Calculated properties

CaIr4Si2 [P42/mnm], neutral Ir vacancy, 28-atom cell, from the pure elements
functional: PET-MAD-S 1.6 (machine-learned potential)
energy of formation: 1.86 eV

Pt3Cu5 [Cmmm], neutral Cu-on-Pt antisite (next to 10 Cu and 2 Pt), 32-atom cell, Pt-rich
functional: DFT-HSE06
remark: doubtful: it includes the strain energy of another functional's geometry
energy of formation: 0.43 eV

Mg2Zn4SeTe5 [P3m1], neutral Zn on the Mg site (site 1 of 2), 36-atom supercell, referenced to the pure elements
functional: DFT (LDA)
remark: doubtful: it includes the strain energy of another functional's geometry
energy of formation: 1.26 eV

Cd7HgS4Se4 [P1], neutral vacancy on the Cd sublattice (site 2 of 7), 32-atom supercell, referenced to the pure elements
functional: DFT-PBEsol
energy of formation: 3.65 eV

Y-Pt-In compound Y2Pt2In3 [C2/m], neutral vacancy on the Y sublattice, 28-atom supercell, referenced to the pure elements
functional: PET-MAD-S 1.6 (machine-learned potential)
energy of formation: 3.33 eV

calcium scandium selenide (CaSc4Se5) [C2/m], neutral Ca on the Sc site (site 1 of 2), 30-atom supercell, referenced to the pure elements
functional: MACE-MPA-0 (machine-learned potential)
energy of formation: -0.64 eV

CaCoTeO6 [P312], neutral vacancy on the O sublattice, 27-atom supercell, referenced to the pure elements
functional: DFT-PBEsol
energy of formation: 2.38 eV

La-Cu-In compound LaCu10In [Pmmm], neutral vacancy on the Cu sublattice (site 2 of 5), 24-atom supercell, referenced to the pure elements
functional: DFT-HSE06
remark: doubtful: it includes the strain energy of another functional's geometry
energy of formation: 1.22 eV

Hf-Cu-Ga compound Hf3Cu6Ga5 [C2/m], neutral vacancy on the Ga sublattice (5-fold site), 28-atom supercell, referenced to the pure elements
functional: DFT-HSE06
remark: doubtful: it includes the strain energy of another functional's geometry
energy of formation: 2.11 eV

CoPt6Sn [P4/mmm], neutral Co-on-Sn antisite, 32-atom cell, from the pure elements
functional: DFT-PBEsol
energy of formation: 1.53 eV

lead bismuth tin oxide (PbBi2SnO6) [R-3], neutral Sn on the Pb site, 40-atom supercell, referenced to the pure elements
functional: DFT-HSE06
remark: doubtful: it includes the strain energy of another functional's geometry
energy of formation: 0.47 eV

lanthanum silver oxide (LaAg2O4) [C2/c], neutral Ag on the La site, 28-atom supercell, referenced to the pure elements
functional: DFT-r2SCAN
remark: doubtful: it includes the strain energy of another functional's geometry
energy of formation: 9.56 eV